Computed values

ScHf₆Pt₇Ge₇ (space group R3, no. 146) | DFT-r2SCAN | magnetic moment per atom: 0.00 μB/atom
V₁₁S₂₁ (space group R-3, no. 148) | DFT-r2SCAN (remark: the magnetic order is undecided) | magnetic moment per atom: 0.34 μB/atom
Ca₇CuZn₈O₁₆ (space group P2₁, no. 4) | r2SCANh (remark: the magnetic order is undecided) | magnetic moment per atom: 0.03 μB/atom
PdRhO₄ (space group P2/m, no. 10) | DFT-r2SCAN (remark: the magnetic order is undecided) | magnetic moment per atom: 0.16 μB/atom
HgZnGe₂P₄ (space group I-42m, no. 121) | DFT-HSE06 | magnetic moment per atom: 0.00 μB/atom
Mn4AlB5 (space group Pmmm) | DFT-r2SCAN | magnetic moment per atom: 0.00 μB/atom
BaAuC₆ (space group Immm, no. 71) | r2SCAN+rVV10 | magnetic moment per atom: 0.00 μB/atom
Bi₄GaGe₄O₁₄(AsO₄) (space group Pm, no. 6) | DFT-HSE06 | magnetic moment per atom: 0.00 μB/atom
Hf₁₅TiO₉N₁₅ (space group R3, no. 146) | DFT-r2SCAN (remark: the magnetic order is undecided) | magnetic moment per atom: 0.03 μB/atom
Bi₄O₇ (space group Cmcm, no. 63) | r2SCANh | magnetic moment per atom: 0.00 μB/atom
Ti₃Pt₂Au₂C₂ (space group R-3m, no. 166) | DFT-r2SCAN | magnetic moment per atom: 0.00 μB/atom
Sc₆Ta₃C₆S₂Br (space group P-3m1, no. 164) | DFT-r2SCAN | magnetic moment per atom: 0.00 μB/atom
ScHf₅Pd₁₆Si₇ (space group I4mm, no. 107) | DFT (LDA) | magnetic moment per atom: 0.00 μB/atom
PaPt₃ (space group P6₃/mmc, no. 194) | DFT-r2SCAN | magnetic moment per atom: 0.00 μB/atom
Sr3V2O8 (space group R-3m) | r2SCAN+U | magnetic moment per atom: 0.00 μB/atom
CoTe3 (space group Im-3) | r2SCAN+rVV10 | magnetic moment per atom: 0.38 μB/atom